DFT results

formula; symmetry; functional; remark; result
Sr16Ti6IrNbO32; P-1; DFT-r2SCAN; -; "density-of-states mass of the holes 8.46 mₑ; holes' distance to the next band at their edge 0.07 eV; holes' least distance to the next band, among the states near their edge 0.04 eV; distance from the holes' edge to the other spin's 0.00 eV"
ordered LiGa0.8Al2.2O2N2; Pmc21; a calculation of effective masses (r2SCAN on HSE06's structure, without spin-orbit coupling); -; "density-of-states mass of the holes 2.43 mₑ; mean hole mass 1.16 mₑ; electrons' least distance to the next band, among the states near their edge 0.81 eV; electron mass in the heaviest direction 0.41 mₑ; electrons' distance to the next band at their edge 1.27 eV; holes' least distance to the next band, among the states near their edge 0.05 eV"
InVF3 (indium vanadium fluoride); Pm-3m; r2SCAN+rVV10; or more; density-of-states mass of the holes 50.00 mₑ
ordered Ga1.5Al0.5O3; Pna21; r2SCAN+rVV10; -; "density-of-states mass of the holes 9.11 mₑ; electrons' least distance to the next band, among the states near their edge 2.11 eV; electron mass in the heaviest direction 0.32 mₑ; electrons' distance to the next band at their edge 2.36 eV; hole mass in the lightest direction 1.95 mₑ; hole mass in the heaviest direction 19.41 mₑ"